Calculated properties

Crystal & Case & Functional & Remark & Result \\
\hline
amorphous In-Ga-Zn oxide (In:Ga:Zn = 5:1:6) & Ga atom (bonded to 4 O; 3.09 Å from the defect) at interstitial H (charge -1; as a hydroxyl; nearest metals In at 2.6 Å, In at 2.6 Å, In at 2.6 Å, Ga at 2.7 Å and Zn at 2.9 Å) & HSE06 on r2SCAN geometries & such values missed their lab check; a learned potential made the glass; it may ionize in a larger cell; metals trap two of the electrons, and in HSE06 such forms are almost never as stable as charge +1; includes a lasting rearrangement of the glass; the sign means little, as η is near 1 & NQCC C_Q for Ga-71 23.4 MHz \\
rearranged bare (0001)-oriented beta-Si3N4 surface that has adsorbed 6.0 × 10¹⁴ HF molecules/cm² & 1.50 nm² surface cell & HSE06//r2SCAN+rVV10 & a rebuilt layer, which a real surface needn't reach & modification-induced vacuum level shift, measured against the potential deep inside the slab -0.26 eV \\